DFT results

Within r²SCAN, an O atom (bonded to 3 In; to 3 In and 1 Zn without the defect; 2.75 Å from the defect) at an O vacancy holding one H (charge -1; as H on metal; the missing O was bonded to 3 In; nearest metals In at 1.7 Å, In at 2.3 Å, In at 2.5 Å, In at 3.0 Å and In at 3.0 Å) in In-Zn-O in the amorphous phase (In:Zn at. ratio 2:1) (remark: not checked against measurements; a learned potential made the glass; the structure isn't a minimum in HSE06; it may ionize in a larger cell; metals trap two of the electrons, and in HSE06 such forms are almost never as stable as charge +1; without the cell's charged background, about 0.2 eV higher per unit of positive charge; with the core hole its sign may differ) is found to have an initial-state O 1s binding-energy shift (relative to its element's mean in the defect-free film) of -0.21 eV and an initial-state O 1s binding-energy shift (relative to the same atom without the defect) of 0.08 eV.

Within r²SCAN, an O atom (bonded to 2 Ga and 1 Zn; 2.79 Å from the defect) at interstitial H (charge -1; as H on metal; nearest metals Ga at 1.7 Å, Ga at 1.8 Å, Zn at 2.7 Å, Zn at 3.0 Å and Ga at 3.1 Å) in amorphous Ga-Zn oxide (Ga:Zn = 2:1) (remark: not checked against measurements; a learned potential made the glass; usually not the lowest form at this charge; without the cell's charged background, about 0.2 eV higher per unit of positive charge; with the core hole its sign may differ) is found to have an initial-state O 1s binding-energy shift (relative to its element's mean in the defect-free film) of 0.16 eV and an initial-state O 1s binding-energy shift (relative to the same atom without the defect) of -0.18 eV.

Within r²SCAN, an O atom (bonded to 1 In and 2 Ga; 2.95 Å from the defect) at an O vacancy holding two H (charge +2; as one H on metal and a hydroxyl; the missing O was bonded to 3 Ga; nearest metals Ga at 1.9 Å, Ga at 2.0 Å, Ga at 2.4 Å, In at 3.3 Å and Ga at 3.3 Å) in In-Ga-O in the amorphous phase (In:Ga at. ratio 1:1) (remark: not checked against measurements; a learned potential made the glass; without the cell's charged background, about 0.2 eV higher per unit of positive charge; with the core hole its sign may differ) is found to have an initial-state O 1s binding-energy shift (relative to its element's mean in the defect-free film) of -0.25 eV and an initial-state O 1s binding-energy shift (relative to the same atom without the defect) of 0.11 eV.